[HSE06-D3(BJ)//r²SCAN+rVV10] (0001) surface of β-Si3N4 covered with NH2 (6.0 nm⁻²) and NH (6.0 nm⁻²), reaction Al-N-H* + AlMe3 → Al-N-AlMe2* + CH4 (next cycle's ligand exchange; following N-H* + AlMe3 → N-AlMe2* + CH4 and then N-AlMe2* + NH3 → N-AlMe(NH2)* + CH4 and then N-AlMe(NH2)* + NH3 → N-Al(NH2)2* + CH4; the grafted Al is bonded to one N and two NH2 of the surface), lateral cell size 1.50 nm²: calculated gap of the thin slab with its surface states (before the step) = 4.17 eV, highest occupied level of the slab (before the step, relative to vacuum) = -5.02 eV, lowest unoccupied level of the slab (before the step, relative to vacuum) = -0.85 eV
[PBEsol on r²SCAN geometries] single interstitial La atom in a-Y2Si2O7, charge state q = +3, arithmetic mean over cells (remark: not checked against measurements; a learned potential made the glass; a lower path may be missing): barrier to migrate 10 Å from its lowest site = 3.60 eV
[HSE06] gallium on the silicon site near the interface of SiO2 on polar-face Al0.25Ga0.75N, 6.0 Å into the a-SiO2 layer from interface 1 with the (0001) metal face of Al0.25Ga0.75N, bonded to 4 O (remark: one site in one model; includes a wider rearrangement of the stack; this method missed its lab check): transition level above valence band of Al0.25Ga0.75N (0/-1) = 0.68 eV, transition level below conduction band of Al0.25Ga0.75N (0/-1) = 3.04 eV, transition level above valence band of amorphous SiO2 (0/-1) = 1.71 eV, transition level below conduction band of amorphous SiO2 (0/-1) = 5.77 eV
[r²SCAN+rVV10] isolated Au(ads) on biaxially strained Cu(110) (ε = −1.5%, compressive) (remark: this method missed its lab check on metal adatoms): adsorption energy from the free atom (negative if bound) = -3.981 eV
[harmonic transition-state theory on r²SCAN+rVV10//rev-vdW-DF2] reaction Ru(cyclo[CCHCHCHCH])* → Ru* + cyclo[CCHCHCHCH]* on Ru/Si-terminated CsCl-type RuSi(110) precovered with 14.4 Si per nm², lateral cell area: 0.97 nm² (remark: the same calculation in rev-vdW-DF2 missed its lab check on clean surfaces' barriers; the surface itself rearranges; the layer rearranges into a higher form than its reference, and a lower one may exist; only an estimate, as no saddle converged): log10 of the backward rate constant in s⁻¹ (300 °C, per site at unit coverages) = -5.5
[r²SCAN+rVV10 on r²SCAN geometries] Cl-covered Si0.5Ge0.5(100)(2×1) (two Cl per dimer, one on each atom), one impact of a neutral 50 eV Ar atom, incident at 55° from the normal, on a line that passes 1.64 Å from Cl 2.0 Å above the top and 1.44 Å from Cl 1.9 Å above the top, slab at 0 K (remark: not checked against measurements; a longer run might end differently; one trajectory, not a mean): lasting energy change (of the relaxed slab and whatever left it, at rest, over the untouched slab and the free projectile) = 2.19 eV
[PBEsol on HSE06 geometries] wurtzite GaN [P6_3mc], rhenium atom occupying a gallium lattice site, charge +1, spin 1/2, about Cs symmetry, nucleus: Re with 4 N at 1.93 to 2.04 Å, part of the defect and with the most spin: net spin on the atom (in its Voronoi cell) = 0.673 electrons
[PBEsol] α-cristobalite SiO2(101) with 4.9 single silanols per nm², band of the O-H stretch of weakly hydrogen-bonded OH bonded to Si (mixed with the O-H stretch of OH bonded to Si; one mode per cell) at the reacting site after the step B-O-H* + HfCl4 → B-O-HfCl3* + HCl (earlier: BCl3 binds at O-H and loses Cl as HCl, then H2O replaces the grafted group's Cl with OH, releasing HCl (twice)), 1.6 nm² cell (remark: the product may have lower forms): mean length of the stretching bonds = 0.980 Å
[r2SCAN] Ta2C [P-3m1], vacancy-assisted lithium migration, on the Ta sublattice, in a pair with one Ta vacancy: magnetic moment of Li (at the transition state) = 0 μB, relaxation volume (at the transition state) = -5.1 Å³, shortest Li-C distance (at the transition state) = 2.09 Å
[RPBE on rescaled r²SCAN geometries] MoSi2 [I4/mmm], (001) cleavage through a layer of substitutional Al on Si sites, C11b structure, Al sheet of 2.44 nm⁻² or 1 per 4 primitive surface cells, uncharged cell, fracture plane between atomic layers spaced 1.33 Å, Si outermost on each face (remark: not checked against measurements): change in the relaxed work of separation per Al atom (its segregation energy from the crystal to the new surface, negative if it embrittles) = -0.14 eV, relative change in the relaxed work of separation (from the pure crystal's) = -1.3 %, relaxed work of separation (both faces together) = 4.29 J/m²
[ωB97M-V/SMD//B3LYP-D4] aqueous SiF3-Ge(SiH3)3 + HF2⁻ reaction (Si–Ge cleavage, SiGe cluster model), associative pathway, 3 additional explicit waters, etchant concentration 1 mol/L (remark: this method missed its lab check): Gibbs energy of the product complex relative to the separated reactants (25 °C) = -130.9 kJ/mol
[RPBE//rev-vdW-DF2] reaction Ir(MeCp)(cod)* → Ir(cyclo[CCH2CH2CHCHCH2CH2CH])(MeCp)* + H* on Ir(211) precovered with 7.7 O per nm², 1.82 nm² cell, cod: 1,5-cyclooctadiene: energy of the transition state relative to the gas-phase reactant = 4.55 eV
[PBEsol] 4H-SiC, sodium atom occupying a carbon lattice site, 4H polytype, off-site Na_C(h) resembling Na_i next to V_C, charge state +2, 1 unpaired electron (remark: from a small supercell, whose images affect the defect strongly; rough, as a distortion around the defect is nearly unstable; sensitive to a small gap between the defect's levels): stretching force constant between Na and Si (the nearest Si among the neighbors of Na and of its starting site) = 8.4 eV/Å², stretching force constant between Na and Si (the 2nd to 3rd nearest Si among the neighbors of Na and of its starting site) = 6.7 eV/Å², stretching force constant between Na and C (the 2 nearest C among the neighbors of Na and of its starting site) = 1.7 eV/Å², stretching force constant between Na and C (the 3rd to 4th nearest C among the neighbors of Na and of its starting site) = 1.3 eV/Å², stretching force constant between Na and Si (the 4th nearest Si among the neighbors of Na and of its starting site) = 1.3 eV/Å²
[rev-vdW-DF2] CO adsorbed on Si-terminated TaSi2(10-12) precovered with 15.7 Si per nm², 1.53 nm² cell (remark: an adsorbed state may be short-lived; the layer has a lower arrangement that the search missed; the layer is metastable): shortest bond from adsorbate C to surface Si = 1.99 Å, C-O bond length within the adsorbate = 1.20 Å
[LAK on r²SCAN geometries] amorphous In2O3, O atom (bonded to 4 In; 2.43 Å from the defect) at an O vacancy (charge +2; the missing O was bonded to 3 In; nearest metals In at 2.3 Å, In at 2.3 Å, In at 2.6 Å, In at 3.0 Å and In at 3.5 Å) (remark: such values missed their lab check; a learned potential made the glass; includes a lasting rearrangement of the glass): quadrupole coupling C_Q of ¹⁷O = -3.19 MHz
[r2SCAN] (Be, Hf)-codoped w-GaN with Be on 8.33% and Hf on 8.33% of cation sites, unstressed single-domain crystal, disorder represented by a single Ga40Be4Hf4N48 quasirandom cell (remark: not checked against measurements): piezoelectric constant e33 = 0.90 C/m², piezoelectric constant e31 = -0.40 C/m², piezoelectric constant e15 = -0.24 C/m², piezoelectric constant e31,f of a clamped film = -0.67 C/m²
[r²SCAN ΔSCF on r²SCAN+rVV10 geometries] bare TiN(100), C atom (bonded to H, 2 C and Hf; one of 10 alike) of intact adsorbed HfCp2Cl2, coverage 0.86 per nm² (remark: its lab check passed, but had no case like this; the hole is probably overscreened in this small cell; a charge-transfer final state, so the main line may lie higher): core-level C 1s binding energy (from the Fermi level, calibrated to one measured line) = 285.39 eV
[LAK on r²SCAN geometries] amorphous 5:1:6 indium-gallium-zinc oxide, In atom (with a share of the trapped electrons; neighbours O at 2.05, 2.18 and 2.18 Å; nearest metal In at 2.89 Å; 1.56 Å from the defect) at an O vacancy (charge 0; the missing O was bonded to 2 In and 2 Zn; nearest metals In at 1.6 Å, In at 1.9 Å, Zn at 2.3 Å, Zn at 2.7 Å and Zn at 2.9 Å) (remark: such values missed their lab check, which had only other elements; a learned potential made the glass): quadrupole coupling C_Q of ¹¹⁵In = -394 MHz, field-gradient asymmetry η = 0.59
[r²SCAN+rVV10] a bilayer of GaSe-type GaInS2 (S-Ga-In-S from the bottom) on PtSe2 in AbC AbbA stacking, sites lettered from the bottom, anions in capitals, strained to a common lattice (remark: not checked against measurements): valence band maximum relative to the vacuum above (at 0.24 of the way from Γ to K) = -6.143 eV, share of the valence band maximum on layer 1 from the bottom = 74 %, share of the valence band maximum on layer 2 from the bottom = 26 %, conduction band minimum relative to the vacuum above (at 0.48 of the way from Γ to M) = -4.652 eV, share of the conduction band minimum on layer 1 from the bottom = 96 %, share of the conduction band minimum on layer 2 from the bottom = 4 %
[r²SCAN+rVV10] a free-standing (011) film of 8 cation layers cut from antipolar orthorhombic (Pbca) Hf0.5Zr0.5O2, indexed on a 10.0 × 5.2 × 5.1 Å cell, Hf and Zr in alternate planes, with 3 H2O taken up on each face per 73 Å² cell (remark: not checked against measurements; sensitive to the arrangement of H): spacing between cation layers 1 and 2 (counted from the face with the higher vacuum level) = 1.743 Å, spacing between cation layers 2 and 3 (counted from the face with the higher vacuum level) = 1.863 Å, spacing between cation layers 3 and 4 (counted from the face with the higher vacuum level) = 1.804 Å, spacing between cation layers 4 and 5 (counted from the face with the higher vacuum level) = 1.833 Å, spacing between cation layers 5 and 6 (counted from the face with the higher vacuum level) = 1.806 Å, spacing between cation layers 6 and 7 (counted from the face with the higher vacuum level) = 1.858 Å
[r2SCAN] interstitial O near the interface of SiO2 on Si0.75Ge0.25(110) strained to Si, 1.8 Å into the Si0.75Ge0.25 from interface 1, bonded to 2 Si at charge 0, bonded to 2 Si at charge -2 (remark: one site in one model; one charge is only metastable; the same calculation in HSE06 missed its lab check): transition level above valence band of Si0.75Ge0.25 (0/-1) = 2.20 eV, transition level above valence band of Si0.75Ge0.25 (0/-2) = 1.62 eV, transition level above valence band of Si0.75Ge0.25 (-1/-2) = 1.04 eV
[HSE06 on r²SCAN geometries] amorphous 3:2:1 indium-gallium-zinc oxide, O atom (bonded to 2 In, 1 Ga and 1 Zn at 1.86 to 2.23 Å), defect-free quenched configuration #4 (remark: such values missed their lab check; a learned potential made the glass): quadrupole coupling C_Q of ¹⁷O = -2.12 MHz
[PBE0-D3(BJ) on r²SCAN+rVV10 geometries] a-Hf2Si2O5N2, one H2O molecule, closest guest–host pair H···O at 1.40 Å, in one cell's bottleneck centred 1.69 Å from the nearest atom of the glass without the guest (remark: not checked against measurements; a learned potential made the glass; bonds of the glass change; for the intact gas, which may also react with the glass; the gas reacts beyond the saddle; a lower path may be missing): barrier to permeation (highest point of the easiest path through the glass, relative to the free gas) = 2.88 eV, barrier to diffusion (highest point of the easiest path through the glass, relative to the lowest site) = 4.55 eV
[PBEsol ΔSCF on r²SCAN+rVV10 geometries] aminated monoclinic HfO2(001) with 3.8 × 10¹⁴ cm⁻² bridging NH2 and 3.8 × 10¹⁴ cm⁻² bridging OH, C atom (bonded to 3 H and O) of intact adsorbed MeOH, coverage 0.95 × 10¹⁴ cm⁻² (remark: not checked against measurements; the surface is metastable, as it has a lower form): core-level C 1s binding-energy shift (relative to C bonded to 3 H and O in gaseous MeOH) = -0.80 eV
[HSE06] rutile SnO2 [P42/mnm], Hg on Sn's site, charge -1, spin 1/2, about C2h symmetry, nucleus: Sn with 6 O at 1.97 to 2.08 Å, 3.22 Å from the atom with the most spin, mean of 2 alike (remark: the isotropic part lacks core polarization): principal ¹¹⁹Sn hyperfine value (smallest in size) = 70.1 MHz, principal ¹¹⁹Sn hyperfine value (middle in size) = 71.8 MHz, principal ¹¹⁹Sn hyperfine value (largest in size) = 72.1 MHz
[r²SCAN+rVV10] TiSi2(C54)(001), rearranged from the bare surface, at 7.7 adsorbed S per nm², A = 1.57 nm² per surface cell (remark: a rebuilt layer, which a real surface needn't reach): mean Bader charge before the modification (surface Si bonded to 1 S of the added atoms) = -0.63 e, mean Bader charge after the modification (surface Si bonded to 1 S of the added atoms) = 0.11 e, mean length of the intact back bonds to Si, Ti before the modification (surface Si bonded to 1 S of the added atoms) = 2.568 Å, mean length of the intact back bonds to Si, Ti after the modification (surface Si bonded to 1 S of the added atoms) = 2.619 Å
[r2SCAN] amorphous 2:1:2 indium-gallium-zinc oxide, In atom (bonded to 5 O at 2.06 to 2.23 Å), defect-free quenched configuration #6 (remark: such values missed their lab check, which had only other elements; a learned potential made the glass): quadrupole coupling C_Q of ¹¹⁵In = -253 MHz, field-gradient asymmetry η = 0.51
[HSE06 on r²SCAN geometries] a-InGaO (In:Ga = 1:2), Ga atom (bonded to 4 O at 1.82 to 1.88 Å), defect-free quenched configuration #3 (remark: such values missed their lab check; a learned potential made the glass): quadrupole coupling C_Q of ⁷¹Ga = -18.9 MHz
[HSE06 on r²SCAN geometries] amorphous Ga2O3, O atom (bonded to 3 Ga; 2.82 Å from the defect) at an O vacancy holding one H (charge +1; as H on metal; the missing O was bonded to 3 Ga; nearest metals Ga at 1.9 Å, Ga at 2.2 Å, Ga at 2.2 Å, Ga at 3.2 Å and Ga at 3.4 Å) (remark: such values missed their lab check; a learned potential made the glass): quadrupole coupling C_Q of ¹⁷O = 5.82 MHz
[r2SCAN] α-Ga2O3 (R-3c) with Cl at 4.17% of the O positions and a dopant density of 2.6 × 10²¹ /cm³, periodically doped with neutral impurities, r2SCAN cell parameters from before doping, excluding SOC (remark: not checked against measurements): Fermi level above the conduction band edge (undoped host with as many electrons in rigid bands) = 1.804 eV, density of states at the Fermi level (undoped host with as many electrons in rigid bands) = 3e+21 per eV per cm³
[r2SCAN] Co substituting for Al at the Σ5 (310)[001] symmetric tilt grain boundary in IrAl with the CsCl structure, Γ = 1/0.85 atoms/nm² (remark: not checked against measurements): segregation energy from a substitutional site in bulk IrAl (negative if bound) (most stable site) = -0.09 eV
[r2SCAN] amorphous 1:3:2 indium-gallium-zinc oxide, O atom (bonded to 2 Ga and 1 Zn at 1.86 to 1.99 Å), defect-free quenched configuration #6 (remark: such values missed their lab check; a learned potential made the glass): quadrupole coupling C_Q of ¹⁷O = 4.75 MHz, field-gradient asymmetry η = 0.42